First-principles data

| crystal | space group | system | method | remark | result |
|---|---|---|---|---|---|
| sinoite (Si$_{2}$N$_{2}$O) | - | C incorporated on the N sublattice paired with C incorporated on the N sublattice, ground-state structure at each charge state q | DFT-HSE06 | not checked against measurements | transition level above valence band (+2/0) 0.59 eV; pressure coefficient of the transition level's height above the valence band (+2/0) 17 meV/GPa; pressure coefficient of the transition level's depth below the conduction band (+2/0) 41 meV/GPa |
| monoclinic HfO$_{2}$ | P2$_{1}$/c | Ta incorporated on the Hf sublattice paired with C incorporated on the O sublattice, charge -2, spin 1/2, on the O site with 4 Hf at a mean 2.20 Å, about C1 symmetry, nucleus: Hf with 7 O at 2.05 to 2.26 Å, 3.43 Å from the atom with the most spin | r2SCAN on HSE06 geometries | - | net spin on the atom (in its Voronoi cell) 0.014 electrons |
| non-crystalline In–Ga–Zn oxide with [In]:[Ga]:[Zn] = 2:1:1 | - | O atom (bonded to 2 In, 1 Ga and 1 Zn; 2.83 Å from the defect) at an O vacancy (charge 0; the missing O was bonded to 1 In, 2 Ga and 1 Zn; nearest metals Ga at 1.6 Å, Ga at 1.6 Å, In at 2.2 Å, Zn at 2.4 Å and In at 3.7 Å) | LAK on r2SCAN geometries | such values missed their lab check; a learned potential made the glass | quadrupole coupling C_Q of ¹⁷O 1.95 MHz |
| amorphous In-Ga-O with In:Ga = 3:1 | - | O atom (bonded to 3 In and 1 Ga; 3.78 Å from the defect) at an O vacancy (charge 0; the missing O was bonded to 3 In and 1 Ga; nearest metals In at 1.8 Å, In at 2.0 Å, Ga at 2.1 Å, In at 2.7 Å and Ga at 3.7 Å) | DFT-r2SCAN | such values missed their lab check; a learned potential made the glass; it may ionize in a larger cell | quadrupole coupling C_Q of ¹⁷O 1.89 MHz; field-gradient asymmetry η 0.36 |
| reaction ScCp2Cl* → ScCpCl* + (Cp)* on Al/Sc-terminated Al3Sc(111) precovered with 5.4 C2H5 per nm² | - | periodic surface cell of 2.03 square nanometres | rev-vdW-DF2 | the layer rearranges into a higher form than its reference, and a lower one may exist; DFT didn't follow the whole path | Sc-C distance in the transition state (breaking bond) 3.64 Å; magnitude of the transition state's imaginary frequency (rigid slab) 57 cm-1; net Bader charge on the adsorbate in the transition state -0.12 e; zero-point correction to the forward barrier -0.10 eV |
| Bi monomer at an A step (square microfacet) on Ru(0001) | - | - | transition-state theory on r2SCAN+rVV10 with PBEsol's prefactor | this method missed its lab check on barriers; the slab's magnetism may be an artefact | rate per path of descending the step by a hop (25 °C) 30000 s⁻¹; rate per path of descending the step by a hop (100 °C) 970000 s⁻¹; rate per path of descending the step by a hop (250 °C) 5.1e+07 s⁻¹; rate per path of descending the step by a hop (400 °C) 4.6e+08 s⁻¹ |
| monoclinic Ga$_{2}$O$_{3}$ | - | Zn incorporated on the Ga sublattice paired with Cl incorporated on the O sublattice, charge +1, spin 1/2, on the Ga site with 4 O at a mean 1.84 Å and the O site with 3 Ga at a mean 1.91 Å, about C1 symmetry, nucleus: Ga with 4 O at 1.81 to 1.89 Å, 3.26 Å from the atom with the most spin | PBEsol on HSE06 geometries | the isotropic part lacks core polarization | isotropic ⁶⁹Ga hyperfine coupling a -32.4 MHz; axial ⁶⁹Ga hyperfine coupling b (A∥ = a + 2b) -1.05 MHz |
| reaction Si3H8* + F* → SiH3SiH2SiH2* + HF* on Ru/Si-terminated CsCl-type RuSi(110) precovered with 12.3 F per nm² | - | periodic surface cell of 0.97 square nanometres | rev-vdW-DF2 | this method missed its lab check on clean surfaces' barriers; the surface itself rearranges; the layer rearranges into a lower form than its reference; an adsorbed state may be short-lived; it may split as it lands; the layer has a lower arrangement that the search missed; the barrier may be too high, as the path starts above the reactants' lowest state; may include a further rebuilding of the surface | activation barrier from the separately adsorbed reactants 1.69 eV |